DFT results

Task: estimate the DFT (PBEsol) result for InGaP₂ in P3m1 (at 1 gigapascals).
Answer: lowest optical phonon at the zone centre (negative if imaginary) 59.18 cm⁻¹, mean lattice thermal conductivity at 300 K 40.42 W/(m K), lattice thermal conductivity across the c axis at 300 K 42.48 W/(m K), lattice thermal conductivity along the c axis at 300 K 36.30 W/(m K) and mean lattice thermal conductivity at 300 K with a single isotope of each element 41.61 W/(m K)